Computed values

When orthorhombic Sr₂MnAs₂ in Ibam, No. 72 is calculated with r²SCAN+rVV10, the calculated direct band gap is 1.48 eV.
We ran r2SCAN meta-GGA on naldrettite (Pd₂Sb) and found that its mass per unit volume is 10.53 g/cc, its E_hull (compound itself excluded from the hull) is -2 meV/atom, its cohesive energy of the solid is 4.03 eV atom⁻¹ and its electronic density of states at the Fermi level N(E_F) is 0.24 per eV per atom. In the lab, Pd2Sb (Cmc21) shows a density of 10.694 g/cm³ (naldrettite, calculated from X-ray cell).
When cubic Pd₃VTe₄ in P4̄3m, No. 215 is calculated with GGA-PBE, the net spin moment is 0.11 μB per atom.
When monoclinic Sr₂ZrNbO₆ in P2₁/c, No. 14 is calculated with time-dependent r²SCAN, the main EELS peak energy (TDDFT) is 29.6 eV.
We ran r2SCAN meta-GGA on tetragonal Sr₂TiO₃F₂ in P4/nmm, No. 129 and found that its enthalpy of formation is -3.67 eV atom⁻¹.
When orthorhombic MnSbF₈ in Cmmm, No. 65 is calculated with r²SCAN+U+rVV10, the volume is 12.2 Å³ per atom.
We ran HSE06 hybrid DFT on rhombohedral LiLuZnWO₆ in R3, No. 146 and found that its calculated band-gap energy is 4.75 eV.
We ran r2SCAN meta-GGA on orthorhombic MgFe₂AsN in Cmcm, No. 63 and found that its enthalpy of formation is -0.30 eV atom⁻¹.